Calculated properties

Within r2SCAN, a TaW7(101) slab (P4/mmm, #123) (terminated by a half-occupied layer of TaW over 2 W) is found to have a surface energy σ of 3.93 J/m^2. Within r2SCAN, a CoIr(001) slab (I41/amd, #141) (terminated by CoIr over CoIr) is found to have a surface energy σ of 2.77 J/m^2. an Y2CoRuO6(010) slab (P21/c, #14) (terminated by a half-occupied layer of O over a half-occupied layer of O and Y) was studied in r2SCAN+U, where its surface energy σ equals 1.71 J/m^2. Within r2SCAN, a HoHg(111) slab (Pm-3m, #221) (terminated by a half-occupied layer of Hg over Ho) is found to have a surface energy σ of 1.15 J/m^2. Within r2SCAN, an A15 Ti3Ir(110) slab (terminated by a half-occupied layer of Ti over Ti and Ir) is found to have a surface energy σ of 2.18 J/m^2. a delafossite CuAlO2(11-20) slab (R-3m, #166) (terminated by CuAlO2 over CuAlO2) was studied in r2SCAN, where its surface energy σ equals 1.55 J/m^2. Within r2SCAN+rVV10, a CaMg2Bi2(10-11) slab (P-3m1, #164) (terminated by Mg over Bi) is found to have a surface energy σ of 0.52 J/m^2. a DyCuAs2(001) slab (P4/nmm, #129) (terminated by a half-occupied layer of As over Dy) was studied in r2SCAN, where its surface energy σ equals 1.07 J/m^2. The (11-20) surface of HgCdTe2 (P3m1) (ending in HgCdTe2 over HgCdTe2) was studied in r2SCAN+rVV10, where its surface energy σ equals 0.28 J/m^2. Within r2SCAN, a Sr2Zn2As3(111) slab (C2/m, #12) (terminated by Sr over Zn) is found to have a surface energy σ of 0.57 J/m^2. a K2Nd(NO3)5·2H2O(010) slab (Fdd2, #43) (terminated by H (out of KOH) over H, O, KO (out of KOH), N, 2 O, O, O, O, O, N, NdNO, N, O, O, O, O, 2 O, N, KOH, H, O, O, H, KOH and N) was studied in r2SCAN, where its surface energy σ equals 0.26 J/m^2. A (210) slab of MgGaO(BO3) (Pnma, #62) (terminated by 4 O over B) was studied in r2SCAN, where its surface energy σ equals 0.87 J/m^2. Within r2SCAN+rVV10, a Ga2SnTe(110) slab (I-42d, #122) (terminated by a half-occupied layer of Ga2SnTe over Ga2SnTe and Ga2SnTe) is found to have a surface energy σ of 0.73 J/m^2. Within r2SCAN, a TaNb2Mn3(100) slab (P4/mmm, #123) (terminated by a half-occupied layer of Mn over TaNb2) is found to have a surface energy σ of 3.56 J/m^2. The (110) surface of MgCrO4 (Cmcm) (ending in O over Cr and 2 O) was studied in r2SCAN, where its surface energy σ equals 0.86 J/m^2. a La5NiPb3(10-10) slab (P63/mcm, #193) (terminated by Pb over La) was studied in r2SCAN, where its surface energy σ equals 0.81 J/m^2.